Computed values

## monoclinic HfO2 (space group P21/c), C on O's site next to La on Hf's site, on the O site with 3 Hf neighbours at a mean 2.08 Å, net spin 2 μB at charge +1 and 1 μB at charge 0, in a metastable form at charge 0
HSE06 results
remark: it has rearranged away from the named sites; one charge is never the lowest (negative U); such values missed their lab check
E_rel (q = +1, from the q = 0 geometry): 1.25 eV
dimensionless Huang–Rhys coupling constant S for the defect relaxing in charge state +1 from its charge 0 geometry: 41
ħω_eff, charge state q = +1, along the +1/0 configuration coordinate: 26 meV
E_rel (q = 0, from the q = +1 geometry): 1.08 eV
dimensionless Huang–Rhys coupling constant S for the defect relaxing in charge state 0 from its charge +1 geometry: 34
ħω_eff, charge state q = 0, along the +1/0 configuration coordinate: 26 meV

## 4H-SiC, Ga atom occupying a Si lattice site (Ga_Si), h configuration on the Si sublattice, M(q = 0) = 1 μ_B, M(q = -1) = 0 μ_B
HISS results
remark: from an extrapolated curve; such values missed their lab check
E_rel (q = 0, from the q = -1 geometry): 0.36 eV
dimensionless Huang–Rhys coupling constant S for the defect relaxing in charge state 0 from its charge -1 geometry: 7.2

## low quartz (SiO2), P–C defect pair (P_Si–C_O), M_tot = 0 μ_B at q = +3, M_tot = 1 μ_B at q = +2
DD-r2SCAN results
remark: one charge is never the lowest (negative U); the pair isn't bound at some charges; an unsure charge correction; such values missed their lab check
E_rel (q = +3, from the q = +2 geometry): 2.14 eV
E_rel (q = +2, from the q = +3 geometry): 2.94 eV